Simulation summary

According to DD-PBE0 on HSE06 geometries, a Hf-on-Y substitution complexed with a F-on-O substitution (Hf$_{\mathrm{Y}}$–F$_{\mathrm{O}}$) in cubic Y$_{2}$O$_{3}$ (charge -1, spin 1/2, on the Y site with 6 O at a mean 2.28 Å, about C1 symmetry, nucleus: Y with 5 O at 2.22 to 2.36 Å and 1 F at 2.32 Å, with the most spin) (remark: hardly checked against measurements for such a metal; the orbital term is left out, and may be large; the isotropic part lacks core polarization) has an isotropic hyperfine constant a of yttrium-89 of -53.7 MHz and an A$_{dip}$(⁸⁹Y) (A∥ = A$_{iso}$ + 2A_dip) of -3.03 MHz.